Simulation summary

glassy GeSe2, one Xe atom, at one supercell's bottleneck, with a closest Xe–Se contact of 3.16 Å and its centre 2.5 Å from the nearest atom of the empty host | PBE0-D3(BJ) on r2SCAN+rVV10 geometries (remark: not checked against measurements; a learned potential made the glass; the top is approximate, as no saddle converged) | barrier to permeation (highest point of the easiest path through the glass, relative to the free gas) 1.07 eV | barrier to diffusion (highest point of the easiest path through the glass, relative to the lowest site) 1.46 eV